DFT results

TiSiN2O (Cc)
functional: HSE06
computed minimum vertical band gap: 3.817 eV

InBP2 (R3m)
functional: PET-OMat-S (machine-learned potential)
lowest zone-center optical phonon frequency (negative if imaginary): 104.2 cm⁻¹

ordered SnS1.5Se0.5 (Pmc21), atomically thin sheet, 2 layers thick
functional: PBE+D3(BJ)
computed minimum vertical band gap: 0.971 eV

wurtzite aluminium nitride(10-10), d_slab = 10.8 Å
functional: PBEsol+D3(BJ)
electron affinity (EA): 2.97 eV
measured: AlN (wurtzite, P63mc): electron affinity = 1.9 eV (298 K)